Computed values

* Co2PtPd intermetallic (#47): r2SCAN magnetic moment 1.20 μB per atom
* Ba3InO4F (#140): SevenNet-l3i5 (machine-learned potential) lowest q = 0 optical phonon frequency ν_opt (minus sign if imaginary) -61.20 1/cm